Calculated properties

At the r2SCAN+rVV10//rev-vdW-DF2 level, the dissociation of adsorbed CH3CH(CH)CH3 into adsorbed CH3CH(C)CH3 and H on the Al/Co-terminated CoAl(110) surface (remark: not checked against measurements; the slab's lower magnetic state isn't used) shows a reaction energy (each species adsorbed separately) of -0.76 eV.